First-principles data

We ran PET-OMat-S (machine-learned potential) on ZnCuGaAl [Cmme] (remark: doubtful: it relaxed to a cell whose proportions differ from the given one's by over 8%) and found that its VRH shear modulus G is 22.26 GPa, its aggregate Young's modulus Y (VRH) is 60.62 GPa, its Poisson's ratio (Voigt–Reuss–Hill average) is 0.361, its longitudinal sound speed in the polycrystalline material is 4.060 km/s, its polycrystalline shear wave velocity is 1.891 km/s and its Debye temperature from elastic wave velocities is 256.8 K. When Hg2GeTe4 [I-42m] is calculated with DFT (PBEsol), the bulk elastic modulus is 25 GPa.